Relaxed structures from a DFT study of the gas-phase ligand exchange Ta(CH3O)5 + Zn(C2H5)2 → Ta(C2H5)(CH3O)4 + Zn(C2H5)(CH3O)

They can include metastable forms and fragments. Learned potentials proposed many of the starting structures.

A free molecule (6 C, 17 H, 4 O and 1 Ta atoms, singlet), relaxed in ωB97X-D3(BJ):
28
pbc="F F F"
Ta 0.084 -0.057 0.201
C 1.715 -0.042 -1.202
H 2.101 -1.077 -1.227
H 2.523 0.582 -0.781
C 1.32 0.43 -2.606
H 0.49 -0.17 -3.011
H 2.161 0.353 -3.316
H 0.987 1.479 -2.595
C 0.274 2.524 1.95
H -0.439 2.992 1.249
H -0.174 2.503 2.958
H 1.188 3.143 1.993
O 0.6 1.227 1.529
C -1.507 -2.674 -0.409
H -1.336 -3.254 -1.331
H -0.948 -3.146 0.418
H -2.587 -2.705 -0.177
O -1.085 -1.349 -0.597
C -2.198 1.417 -1.335
H -2.977 2.003 -0.816
H -2.601 0.419 -1.581
H -1.944 1.937 -2.275
O -1.053 1.304 -0.532
C 1.096 -1.57 2.747
H 2.041 -2.14 2.757
H 1.271 -0.583 3.211
H 0.354 -2.124 3.349
O 0.645 -1.421 1.428

The products' complex (9 C, 25 H, 5 O, 1 Ta and 1 Zn atoms, singlet), relaxed in ωB97X-D3(BJ):
41
pbc="F F F"
Ta -0.574 -0.07 -0.707
C -3.078 1.74 -1.738
H -3.221 1.567 -2.817
H -2.831 2.802 -1.577
H -4.02 1.511 -1.213
O -2.056 0.921 -1.255
C -0.205 2.907 0.148
H -1.13 2.878 0.751
H -0.444 3.335 -0.84
H 0.516 3.577 0.647
O 0.357 1.62 0.003
C -1.226 -1.371 2.088
H -2.194 -1.76 1.728
H -1.317 -1.151 3.166
H -0.467 -2.166 1.963
O -0.865 -0.2 1.386
C 2.475 -1.068 -0.575
H 2.418 -1.854 -1.347
H 3.174 -1.404 0.21
H 2.886 -0.157 -1.043
O 1.207 -0.83 -0.009
C -0.977 -3.159 -0.856
H -1.742 -3.675 -0.251
H -0.951 -3.622 -1.856
H 0.008 -3.291 -0.375
O -1.29 -1.797 -0.974
Zn 1.055 0.501 1.612
C 2.217 0.816 3.162
H 3.252 0.534 2.897
H 2.253 1.899 3.375
C 1.776 0.053 4.421
H 1.761 -1.038 4.255
H 0.758 0.338 4.735
H 2.442 0.236 5.284
C 0.451 0.001 -2.658
H 1.284 0.723 -2.605
H 0.917 -0.985 -2.831
C -0.468 0.341 -3.841
H -0.856 1.369 -3.766
H -1.342 -0.331 -3.882
H 0.049 0.26 -4.814

The reactants' complex (9 C, 25 H, 5 O, 1 Ta and 1 Zn atoms, singlet), relaxed in ωB97X-D3(BJ):
41
pbc="F F F"
Ta -0.544 -0.834 -0.472
C -2.888 1.147 -0.645
H -2.52 1.528 0.321
H -3.934 0.818 -0.534
H -2.847 1.964 -1.382
O -2.098 0.065 -1.094
C 2.066 -0.185 -2.041
H 1.733 -0.929 -2.783
H 2.081 0.814 -2.505
H 3.082 -0.438 -1.699
O 1.191 -0.177 -0.933
C -0.854 0.176 2.509
H -0.02 0.567 3.114
H -1.049 -0.87 2.801
H -1.753 0.783 2.71
O -0.521 0.237 1.143
C -0.771 -3.761 0.459
H 0.057 -4.217 1.026
H -1.723 -4.175 0.831
H -0.657 -4.02 -0.607
O -0.758 -2.363 0.642
C -1.437 -2.333 -3.106
H -1.833 -3.346 -2.915
H -2.286 -1.637 -3.226
H -0.858 -2.358 -4.044
O -0.622 -1.916 -2.046
Zn 1.425 1.623 0.659
C 0.443 2.957 -0.424
H -0.187 2.415 -1.156
H 1.138 3.559 -1.037
C -0.441 3.897 0.41
H -1.144 3.337 1.052
H 0.162 4.526 1.087
H -1.05 4.585 -0.205
C 2.676 0.749 1.916
H 2.466 1.104 2.943
H 3.703 1.102 1.705
C 2.651 -0.786 1.891
H 1.646 -1.188 2.109
H 3.341 -1.241 2.626
H 2.933 -1.18 0.9
